Mo$_3$WS$_8$ (space group Imm2), substitutional Sb impurity at the Mo site (site 2 of 2), 1 out of 6 / r2SCAN+D3(BJ)-ATM (remark: doubtful) / total magnetic moment per cell: 0.092 Bohr magnetons / largest on-site spin moment: 0.021 Bohr magnetons
orthorhombic HgO, substitutional N impurity at the O site, 1 out of 16 / r2SCAN+D4 / total magnetic moment per cell: 1 Bohr magnetons / largest on-site spin moment: 0.591 Bohr magnetons
MgZnO$_2$ (space group Cm), substitutional Li impurity at the Mg site, 25% Li-doped, under -2% (10$\bar{1}$0) epitaxial strain / DFT (PBE) (remark: doubtful) / total magnetic moment per cell: 0.383 Bohr magnetons / largest on-site spin moment: 0.079 Bohr magnetons
Al4P3As (space group Pm), neutral P vacancy (site 1 of 3), 32-atom cell / revTPSS / total magnetic moment per cell: 0.999 Bohr magnetons / largest on-site spin moment: 0.084 Bohr magnetons
CsICl$_2$ (space group R$\bar{3}$m), substitutional Te impurity at the I site, 1 out of 8 / PBE+D3(BJ) / total magnetic moment per cell: 1 Bohr magnetons / largest on-site spin moment: 0.778 Bohr magnetons
BeBr2 (space group P3121), B substituting for Be, 1 in 9 / DFT (PBE) / total magnetic moment per cell: 1 Bohr magnetons / largest on-site spin moment: 0.394 Bohr magnetons
NaPt2Se3 (space group P63mc), neutral Na-on-Pt antisite (6-fold site), 24-atom cell / DFT (PBEsol) (remark: doubtful: the moment doesn't fit the electron count, so bands are partly filled on this k-mesh) / total magnetic moment per cell: 0.778 Bohr magnetons / largest on-site spin moment: 0.148 Bohr magnetons
rhombohedral FeF$_3$, substitutional O impurity at the F site, 1 out of 24 / DFT (PBEsol) (remark: not the ground state; doubtful: the moment doesn't fit the electron count, so bands are partly filled on this k-mesh) / total magnetic moment per cell: 32.89 Bohr magnetons / largest on-site spin moment: 4.176 Bohr magnetons
Ge3Si3N8 (space group P-6), In substituting for Si, 1 in 6 / r2SCAN meta-GGA (remark: doubtful) / total magnetic moment per cell: 1 Bohr magnetons
hexagonal La$_2$O$_3$ (space group P$\bar{3}$m1), neutral La self-interstitial, calculated in a cell of 30 atoms / DFT-LDA (remark: doubtful) / total magnetic moment per cell: 0.228 Bohr magnetons / largest on-site spin moment: 0.019 Bohr magnetons
LiGe$_2$N$_3$ (space group Cmc2$_1$), substitutional Sb impurity at the Ge site, 1 out of 12 / TPSS / total magnetic moment per cell: 0.926 Bohr magnetons / largest on-site spin moment: 0.204 Bohr magnetons
NaMnO2 (space group P-1), neutral Mn vacancy, 32-atom cell / DFT (PBEsol) / total magnetic moment per cell: 4.999 Bohr magnetons / largest on-site spin moment: 3.436 Bohr magnetons
SnO$_2$, substitutional In impurity at the Sn site in a sheet, 25% In doping / DFT (PBE) / total magnetic moment per cell: 1 Bohr magnetons / largest on-site spin moment: 0.091 Bohr magnetons
InGa$_3$O$_6$ (space group R3), substitutional Zn impurity at the Ga site (site 2 of 3), 16.7% Zn doping / DFT (PBE) / total magnetic moment per cell: 1 Bohr magnetons / largest on-site spin moment: 0.102 Bohr magnetons
Ge$_3$N$_4$ (space group I$\bar{4}$3d), neutral N self-interstitial, calculated in a cell of 28 atoms / DFT (PBEsol) / total magnetic moment per cell: 1 Bohr magnetons / largest on-site spin moment: 0.301 Bohr magnetons
Ag$_2$CdO$_4$ (space group I4$_1$/amd), neutral H at an interstitial site, calculated in a cell of 28 atoms / DFT (PBE) (remark: doubtful: the moment doesn't fit the electron count, so bands are partly filled on this k-mesh) / total magnetic moment per cell: 0.555 Bohr magnetons / largest on-site spin moment: 0.074 Bohr magnetons
CdMgO$_2$ (space group P3m1), neutral Cd vacancy, calculated in a cell of 36 atoms / DFT-LDA / total magnetic moment per cell: 2 Bohr magnetons / largest on-site spin moment: 0.366 Bohr magnetons
CoPtCu6 (space group P4/mmm), neutral Cu-on-Pt antisite, 32-atom cell / r2SCAN meta-GGA / total magnetic moment per cell: 7.236 Bohr magnetons / largest on-site spin moment: 1.860 Bohr magnetons
Lu$_2$CdS$_4$ thiospinel, neutral Lu vacancy, calculated in a cell of 28 atoms / r2SCAN meta-GGA (remark: doubtful: the moment doesn't fit the electron count, so bands are partly filled on this k-mesh) / total magnetic moment per cell: 2.65 Bohr magnetons / largest on-site spin moment: 0.330 Bohr magnetons
CrF$_3$ (space group R$\bar{3}$c), neutral Cr self-interstitial, calculated in a cell of 32 atoms / r2SCAN meta-GGA / total magnetic moment per cell: 30 Bohr magnetons
cubic KTaO$_3$, neutral Ta vacancy, calculated in a cell of 35 atoms / RPBE / total magnetic moment per cell: 5 Bohr magnetons / largest on-site spin moment: 0.492 Bohr magnetons
Ba$_2$SnTiO$_6$ (space group Amm2), neutral Ba vacancy, calculated in a cell of 30 atoms / PBE+rVV10L+U (remark: doubtful: the moment doesn't fit the electron count, so bands are partly filled on this k-mesh) / total magnetic moment per cell: 1.759 Bohr magnetons / largest on-site spin moment: 0.141 Bohr magnetons
tetragonal BaTiO$_3$ (space group P4mm), neutral Ti vacancy, calculated in a cell of 40 atoms / optB86b-vdW / total magnetic moment per cell: 3.954 Bohr magnetons / largest on-site spin moment: 0.455 Bohr magnetons
cubic InAs (space group F$\bar{4}$3m), neutral In vacancy, calculated in a cell of 32 atoms / DFT (PBEsol) (remark: doubtful) / total magnetic moment per cell: 0.340 Bohr magnetons / largest on-site spin moment: 0.017 Bohr magnetons
Ta$_2$O$_5$ (space group Pmmn), substitutional F impurity at the O site (site 2 of 3), 5% F doping / DFT (PBE) (remark: doubtful) / total magnetic moment per cell: 0.203 Bohr magnetons / largest on-site spin moment: 0.030 Bohr magnetons
pyrargyrite Ag3SbS3 (space group R3c), neutral Sb vacancy, 28-atom cell / PBEsol+D3(BJ) (remark: doubtful) / total magnetic moment per cell: 0.166 Bohr magnetons / largest on-site spin moment: 0.026 Bohr magnetons
SrCaTi2O6 (space group Cmcm), Fe substituting for Ti, 12.5% Fe / PBE+U / total magnetic moment per cell: 4 Bohr magnetons / largest on-site spin moment: 3.522 Bohr magnetons
Ga$_2$Al$_3$As$_3$Sb$_2$ (space group P1), neutral Al antisite on the Sb site (next to 4 Ga), calculated in a cell of 30 atoms / DFT (PBE) (remark: doubtful) / total magnetic moment per cell: 0.218 Bohr magnetons / largest on-site spin moment: 0.018 Bohr magnetons
Sn$_3$SSe$_5$, substitutional Bi impurity at the Se site (site 4 of 5) in a sheet, 1 out of 15 / HSE06 hybrid DFT (remark: doubtful) / total magnetic moment per cell: 1 Bohr magnetons
SrLaGaO$_4$ (space group Imm2), neutral Ga antisite on the Sr site, -1.5% biaxial strain in the (100) plane, 35-atom supercell / WC / total magnetic moment per cell: 1 Bohr magnetons / largest on-site spin moment: 0.507 Bohr magnetons
hexagonal Na$_3$Bi (space group P6$_3$/mmc), neutral Na vacancy, calculated in a cell of 24 atoms / r2SCAN meta-GGA (remark: doubtful: the moment doesn't fit the electron count, so bands are partly filled on this k-mesh) / total magnetic moment per cell: 0.840 Bohr magnetons / largest on-site spin moment: 0.101 Bohr magnetons
InAl$_3$O$_6$ (space group R3), substitutional N impurity at the O site (4-fold site), 8.33% N doping / DFT-LDA / total magnetic moment per cell: 1 Bohr magnetons / largest on-site spin moment: 0.605 Bohr magnetons